{"formula": "Y3Mg9Pd2", "sg": "Immm", "xc": "r2SCAN", "Y 4d orbital occupancy per atom": 2.5, "normalized first moment of the occupied Y 4d projected density of states about E_F [eV]": -1.38, "Pd 4d orbital occupancy per atom": 9.5, "normalized first moment of the occupied Pd 4d projected density of states about E_F [eV]": -3.21}
{"formula": "silver hexachlororhenate(IV) (Ag2ReCl6)", "sg": "R-3", "xc": "r²SCAN+rVV10 shifted to the HSE06 gap", "n_⊥c (λ = 589 nm)": 2.27, "refractive index n_c at 589 nm": 2.20}
{"formula": "Th(C2O4)2·2H2O", "sg": "C2/c", "xc": "r²SCAN+rVV10", "elastic shear modulus [GPa]": 18.8, "Young's modulus [GPa]": 49.3, "Poisson's ratio σ": 0.31, "theoretical density [g/cm³]": 3.57, "bulk modulus of elasticity [GPa]": 31.5, "universal anisotropy index (5G_V/G_R + K_V/K_R − 6)": 5.7}
{"formula": "Rb2Mg2SeS2", "sg": "C2/m", "xc": "r²SCAN+rVV10", "avg. Bader vol. (Rb) [Å^3]": 28.8, "avg. Bader vol. (Mg) [Å^3]": 6.4, "avg. Bader vol. (Se) [Å^3]": 43.8, "avg. Bader vol. (S) [Å^3]": 41.2}